First-principles data

Crystal; System; Theory; Remark; Result
stepped silicon (001)-(2×1) surface, rebonded SB edge structure, all other surface sites capped by H; reaction Ga(CH3)3(g) → Ga(CH3)2* + CH3* (dissociative adsorption) at the two atoms of the upper terrace's last dimer (bare Si and bare Si), 4.73 nm² surface cell; r2SCAN+rVV10; "this method missed its lab check on barriers; a bare dimer is flat rather than buckled in some state; no saddle was found; the barrier from the intact adsorbed state is unknown"; Ea from the start of the path 0.00 eV
amorphous Si3N4 with 4.3 F and 4.3 NH per nm²; reaction N-H* + Hf(NMe2)4 → N-Hf(NMe2)3* + HNMe2 (Hf(NMe2)4 = tetrakis(dimethylamido)hafnium), 1.16 nm² cell; ωB97M-V//r2SCAN+rVV10; "r2SCAN+rVV10 missed its lab check on barriers; crowded by its periodic images; its edge-sharing tetrahedra may be unusually reactive; one patch of a glass that a learned potential made; the slab has a lower form"; "transition-state energy relative to the adsorbed state 0.68 eV; ETS relative to the separated reactants -0.86 eV"
amorphous HfO2 with 6.7 OH/nm²; "reaction O-H* + Hf(NEtMe)4 → O-Hf(NEtMe)3* + HNEtMe (Hf(NEtMe)4 = tetrakis(ethylmethylamido)hafnium) at a full inhibitor layer of trimethoxy(propyl)silane (bound by Si(nPr)(OMe)3 + H* → SiC5H13O2* + CH4O; 2.5 per nm²), less one molecule per cell,, 1.19 nm² supercell"; rev-vdW-DF2//r2SCAN+rVV10; "not checked against measurements; crowded by its periodic images; one patch of a glass that a learned potential made"; transition-state energy relative to the adsorbed state 1.47 eV
Si0.5Ge0.5(100)-(2×1):H (one H per dimer atom); etch step (*GeH)(*Si)2SiF + HF(g) → (*Si)2SiF2 + *GeH2 (HF breaking the Si-Ge dimer bond), scission of the 2.46 Å bond at the Si center initially coordinated by one F (1.62 Å), two Si (2.35, 2.36 Å) and one Ge (2.46 Å), 1.22 nm² cell; RPBE//r2SCAN+rVV10; "r2SCAN+rVV10 missed its lab check on barriers; one random arrangement of the alloy"; "ΔE‡ relative to the adsorbed reactants 1.36 eV; TS energy relative to isolated reactants 1.31 eV; reverse barrier 2.25 eV"
clean (110) surface of tungsten; "reaction Hf(OtBu)4 → Hf(OtBu)3* + OtBu* (Hf(OtBu)4 = tetrakis(tert-butoxo)hafnium) at a full inhibitor layer of 3-hexyne (bound by hexyne → C6H9* + ½ H2; 3.4 per nm²), less one molecule per cell,, 1.48 nm² supercell"; rev-vdW-DF2//r2SCAN+rVV10; "not checked against measurements; its electronic state is in doubt"; transition-state energy relative to the adsorbed state 2.84 eV
amorphous SiO2 with 4.1 OH per nm²; "reaction O-[C3H9Si]* + Ir(acac)3 → O-Ir(acac)2* + [C3H9Si]acac (Ir(acac)3 = tris(acetylacetonato)iridium) at a full inhibitor layer of (dimethylamino)trimethylsilane (bound by SiMe3(NMe2) + H* → SiC3H9* + C2H7N; 2.8 per nm²), 1.45 nm² cell"; rev-vdW-DF2//r2SCAN+rVV10; "not checked against measurements; crowded by its periodic images; from a constrained structure, not a true saddle; one patch of a glass that a learned potential made; the slab has a lower form"; transition-state energy relative to the adsorbed state 5.19 eV
amorphous Ta2O5 with 4.7 OH/nm²; reaction MoOF4 → MoOF3* + F*, 1.27 nm² supercell; r2SCAN+rVV10; "this method missed its lab check on barriers; includes a surface proton's move; one patch of a glass that a learned potential made; the slab has a lower form"; transition-state energy relative to the adsorbed state 0.48 eV
model native oxide of Mo: a-MoO3, 4.1 OH nm⁻²; "reaction [C2H3O2]* + Hf(NMe2)4 → NMe2* + [C2H3O2]Hf(NMe2)3* (Hf(NMe2)4 = tetrakis(dimethylamido)hafnium) at a full inhibitor layer of acetic acid (bound by AcOH + OH* → C2H3O2* + H2O; 4.1 per nm²), 1.46 nm² supercell"; r2SCAN+rVV10; "not checked against measurements; a lower path may exist; from a constrained structure, not a true saddle; includes a rearrangement of the surface; one patch of a glass that a learned potential made; the reference layer relaxed to a lower form"; transition-state energy relative to the adsorbed state 0.38 eV